DFT results

Formula; Symmetry; Case; Functional; Remark; Result; measured
zinc metasilicate; R32, #155; -; r²SCAN; doubtful: it includes the strain energy of another functional's geometry; formation energy from the elements -2.29 eV atom⁻¹; ZnSiO3 (phase not stated): formation enthalpy -294.6 kcal/mol (298 K)
Fe3CoZr2O8; C2/c; -; r²SCAN; -; net magnetic moment μ 0.07 μB per atom; -
Ba2Ge3; Imm2, #44; -; GGA-PBE; -; volume 33.6 Å^3/atom; -
H3KMn; Pm-3m, #221; ferromagnetic order; GGA-PBE; -; maximum spin magnetic moment on a single atom 3.792 μB; -